At the B3LYP-D4/C-PCM with no outer waters level, [Cu(C3H5NO2S)(H2O)3] dissolved in water (square pyramidal, doublet, ligand bound by 1 amine N and 1 thiol S; ligand, in any protonation state: L-cysteinate) shows a Cu–N_amine bond distance of 2.018 Å, a bond length from Cu to the ligand's thiol S of 2.290 Å, a shortest Cu–O(water) distance of 2.063 Å and a longest Cu–OH2 bond length of 2.320 Å.